First-principles data

formula, theory, remark, log10 of the upper-bound first-order rate constant (s⁻¹) in the high-pressure limit at 200 °C, log10 of the upper-bound first-order rate constant (s⁻¹) in the high-pressure limit at 300 °C, log10 of the upper-bound first-order rate constant (s⁻¹) in the high-pressure limit at 400 °C
the gas-phase reaction [InMe2I]2 → 2 InMe2I, a collision-limit estimate on ωB97M(2)//PBE0-D3(BJ), not checked against measurements, 6.3, 8.6, 10.2
gas-phase reaction TaCl3(NH2)2 → TaCl3(NH2) + NH2, a collision-limit estimate on ωB97M-V//PBE0-D3(BJ), not checked against measurements, -19.5, -12.8, -8.1